Hf$_3$Pd$_5$ (space group P4/mmm); r²SCAN; mean atomic volume 17.2 Å³/atom
Pd$_5$Au$_2$Zn (space group I4/mmm); r²SCAN; mean atomic volume 15.3 Å³/atom
Sr$_2$ZnSbO$_6$ (space group R-3); r²SCAN; mean atomic volume 12.7 Å³/atom
Y$_5$In$_2$Ge (space group I4/mcm); r²SCAN; mean atomic volume 27.7 Å³/atom
Fe$_2$Ir (space group C2/m); r²SCAN; mean atomic volume 12.9 Å³/atom
CaCr$_2$B$_6$ (space group Immm); r²SCAN; mean atomic volume 9.3 Å³/atom
Na$_5$TaS$_4$Br$_2$ (space group Amm2); r2SCAN+rVV10; mean atomic volume 26.2 Å³/atom
Ca$_3$AgGa$_3$Si$_2$ (space group P-62m); r²SCAN; mean atomic volume 20.5 Å³/atom
La$_2$Ni$_2$Pd (space group P4/mbm); r²SCAN; mean atomic volume 20.5 Å³/atom
Cs$_2$PbZn$_2$Se$_4$ (space group C2/m); r2SCAN+rVV10; mean atomic volume 30.1 Å³/atom
VMnCoGa (space group P-43m); r²SCAN; mean atomic volume 12.3 Å³/atom
Sr$_2$PdPt (space group P2$_1$/m); r²SCAN; mean atomic volume 26.7 Å³/atom